Calculated properties

ωB97M-V//ωB97X-D3(BJ) gives gaseous Ir(PF3) (name: (trifluorophosphine)iridium) (remark: not checked against measurements; unsure, as CCSD(T) disagrees; includes a large, rough spin-orbit shift; a ground state's spin is unsure) an adiabatic electron affinity of 0.94 eV and a first VDE of the corresponding monoanion of 1.14 eV. ωB97M-V//ωB97X-D3(BJ) predicts that gaseous NS (name: nitrogen monosulfide) has an adiabatic electron affinity of 1.25 eV. CCSD(T)//ωB97X-D3(BJ) predicts that gaseous AlMe2(NEtMe) (name: (ethylmethylamido)dimethylaluminium) (remark: not checked against measurements; the ion is at best metastable) has an adiabatic electron affinity of -0.16 eV and a first VDE of the corresponding monoanion of 0.47 eV. ωB97M-V//ωB97X-D3(BJ) gives gaseous Se(vinyl)2 (name: divinylselenium) (remark: not checked against measurements; the ion is at best metastable) an adiabatic electron affinity of -0.73 eV and a first VDE of the corresponding monoanion of 0.99 eV. ωB97M-V//ωB97X-D3(BJ) predicts that gaseous BCl2(OtBu) (name: (tert-butoxy)dichloroborane) (remark: not checked against measurements; the ion is at best metastable; a dipole-bound anion wouldn't show in this basis) has an adiabatic electron affinity of -0.39 eV. ωB97M-V//ωB97X-D3(BJ) predicts that gaseous IrO2H2 (name: dihydridodioxoiridium) (remark: not checked against measurements; a ground state's spin is unsure) has an adiabatic electron affinity of 1.91 eV and a first VDE of the corresponding monoanion of 2.64 eV. PBE0-D3(BJ)//ωB97X-D3(BJ) predicts that gaseous S2Cl2 (name: disulfur dichloride) (remark: this method's mean absolute error is over its lab check's limit) has an adiabatic electron affinity of 2.11 eV. B2GP-PLYP-D3(BJ)//ωB97X-D3(BJ) gives gaseous Hf(NMe2)3(NEtMe) (name: tris(dimethylamido)(ethylmethylamido)hafnium) (remark: not checked against measurements; the ion is at best metastable) an adiabatic electron affinity of -0.75 eV and a first VDE of the corresponding monoanion of 0.39 eV.